{"compound": "tetragonal Tl4ZrO4", "space_group": "P42/m, tetragonal", "method": "r2SCAN+rVV10", "magnetic moment [Bohr magnetons per atom]": 0.00}
{"compound": "tetragonal Tb2Pd7Au7", "space_group": "P-42m, tetragonal", "method": "DFT-r2SCAN", "theoretical density [g/cm^3]": 14.74, "signed distance to the hull of all other phases (positive above) [meV/atom]": 56, "D(E_F) [per eV per atom]": 0.45}
{"compound": "rhombohedral BaSrNCl", "space_group": "R-3m, rhombohedral", "method": "G0W0 with the Bethe-Salpeter equation (from r2SCAN)", "calculated E_g^opt (G0W0+BSE) [eV]": 2.33, "lowest direct excitonic transition energy from G₀W₀ and the Bethe–Salpeter equation [eV]": 2.33, "calculated exciton binding energy included in the optical gap [eV]": 0.39}
{"compound": "half-Heusler LiMgSb", "space_group": "F-43m, cubic", "method": "r2SCANh", "V/N [Å³/atom]": 24.2}
{"compound": "monoclinic KSbSeS", "space_group": "Cc, monoclinic", "method": "r2SCAN+rVV10", "theoretical density [g/cm^3]": 3.62, "signed distance to the hull of all other phases (positive above) [meV/atom]": 17, "cohesive energy (E_coh) [eV/atom]": 3.20}
{"compound": "hexagonal RbBaGdH6", "space_group": "P-62m, hexagonal", "method": "DFT-r2SCAN", "formation enthalpy [eV/atom]": -0.54}
{"compound": "orthorhombic Mg2BeN2", "space_group": "Ibam, orthorhombic", "method": "HSEsol", "calculated minimum direct energy gap [eV]": 4.66, "theoretical density [g/cm^3]": 3.18, "signed distance to the hull of all other phases (positive above) [meV/atom]": 154}
{"compound": "hexagonal Ba2SrAg3P3", "space_group": "P-6m2, hexagonal", "method": "HSEsol", "magnetic moment [Bohr magnetons per atom]": 0.00}